Calculated properties

| Formula | System | Theory | Remark | Core-level Ru 3d5/2 binding-energy shift (relative to the substrate's own line) [eV] | Initial-state part of the Ru 3d5/2 shift (relative to the substrate's own line) [eV] | Final-state (screening) part of the Ru 3d5/2 shift (relative to the substrate's own line) [eV] |
|---|---|---|---|---|---|---|
| clean (110) surface of RuAl | surface Ru atom (bonded to H, 6 Al and 4 Ru; level with the adsorbate-free surface's top heavy atom; one of 2 alike) beside reacted HF (split into F (on Al and Ru) and H (on Ru)), coverage 1.00 per nm² | r2SCAN ΔSCF on r2SCAN+rVV10 geometries | its lab check passed, but had no case like this; other products may be lower | -0.04 | 0.05 | -0.09 |